First-principles data

r2SCAN predicts that an O atom (bonded to 1 In and 2 Zn; 3.77 Å from the defect) at an O vacancy (charge 0; the missing O was bonded to 1 In and 2 Ga; nearest metals Ga at 1.5 Å, Ga at 1.7 Å, In at 2.4 Å, In at 3.2 Å and Ga at 3.6 Å) in melt-quenched amorphous InGaZnO4 (quench rate 3 K/ps) (remark: such values missed their lab check; a learned potential made the glass) has a C_Q(¹⁷O) of 1.35 MHz and an electric field gradient asymmetry parameter of 0.75.